## Hg₂NbF₆(10-10) (#162), 17.3 Å thin film
HSE results
remark: doubtful: it includes the strain energy of another functional's geometry
surface energy γ: 0.09 J m⁻²

## La₂RhPt₃Si₄ (#21), point defect Sr_La, 1 of 6 replaced
HSE results
density of states N(E) averaged over approximately E_F ± 0.4 eV: 0.381 states/eV per atom

## AgCu19 (P-1), Ni substituting for Cu (site 9 of 10), 1 in 38
HSE results
substitution energy: 0.22 eV

## Zn2In3AlO8 (R-3m), neutral Zn vacancy, 28-atom cell, from the pure elements
r²SCAN results
defect formation enthalpy ΔH_f: 6.67 eV

## TlTaF₆(11-20) (#166), 7.8 Å thin film
SevenNet-0 (machine-learned potential) results
surface energy γ: 0.09 J m⁻²

## Mg₂ZrIr₃ (#10), point defect Ti_Zr, 1 of 8 replaced
r²SCAN results
substitution energy: 0.03 eV

## Y6RhZn5 (C2/m), Ga substituting for Zn (next to 8 Y and 6 Zn), 1 in 15
r²SCAN+D3(BJ) results
density of states N(E) averaged over approximately E_F ± 0.4 eV: 0.595 states/eV per atom

## Nb₄W₂Mo₃(11-20) (#164), 6.8 Å thin film
r²SCAN results
work function Φ: 4.68 eV

## YTe₂ (#129)
r²SCAN results
theoretical bandgap energy: 0.00 eV

## BaGa₂Si₂(100) (#63), 8.5 Å thin film
r²SCAN+SOC results
work function Φ: 3.31 eV

## Cr₂GaN(11-20) (#160), 5.7 Å thin film
GGA-PBEsol results
work function Φ: 4.26 eV

## MgSc3N (Pm-3m)
HISS results
density of states N(E) averaged over approximately E_F ± 0.4 eV: 0.406 states/eV per atom

## CaCuIn (#189)
r²SCAN results
atomic volume: 22.0 Å³/atom

## PtNi₂, (001) film, ~11 Å thick, outermost Ni replaced by Fe
r²SCAN results
work function Φ: 5.12 eV

## NbSe₄(100) (#124), 17.6 Å thin film
HSE results
density of states N(E) averaged over approximately E_F ± 0.2 eV: 0.181 states/eV per atom

## ordered Ga₀.₆Al₀.₄P(100) (#5), 4.3 Å thin film
r²SCAN results
surface energy γ: 1.55 J m⁻²